DFT-r2SCAN run on Ba2Y2Ni4O11 in Cmmm finished: largest local spin magnetic moment μ_spin = 1.050 μB
rVV10 run on Ge1 S7 Sb3 Sc1 in P3m1, -3% uniaxial strain along [0001] finished: mean atomic volume = 23.3 Å^3/atom
PET-OMat-S (machine-learned potential) run on Al3 Ga2 N6 Y1 in P3m1, -2.4% biaxial strain in the (0001) plane finished: strain energy Es = 18.78 meV atom⁻¹, half-trace of the in-plane stress tensor (compression negative) = -13.04 GPa
HSE06@PBE run on Ba3 Hf2 O9 Zr1 in P4/mmm finished: calculated band gap = 5.26 eV
DFT-PBEsol run on Hf1 Ni2 Si4 Zr1 in Pm finished: mean density of states in a window of roughly ±0.2 eV centred on EF = 0.269 states/eV per atom
DFT-PBE run on F3 La1 in Pm-3m (remark: without LO-TO splitting) finished: highest Γ-point phonon frequency = 323 cm-1
DFT (LDA) run on B4 MgO, +3% biaxial strain in the (11-20) plane, other dimensions held finished: harmonic average of the effective mass of holes over crystal directions = 0.978 mₑ
DFT-PBE run on BaSrMn2O6 in P-6m2 (remark: not the ground state) finished: total magnetic moment per atom = 0.60 μB/atom
DFT-PBE run on C14 TiZn2 in P63/mmc finished: total magnetic moment per atom = 0.41 μB/atom
DFT-PBEsol run on In1 Ni2 Sb1 in Pmn21, -1% uniaxial strain along [010] finished: calculated band gap = 0.00 eV
PET-OMat-S (machine-learned potential) run on VTaC2 in I41/amd, +1% uniaxial strain along [100] finished: mean atomic volume = 10.3 Å^3/atom
DFT-PBEsol run on PtCu in P4mm, -1.5% uniaxial strain along [100] finished: mean density of states in a window of roughly ±0.2 eV centred on EF = 0.761 states/eV per atom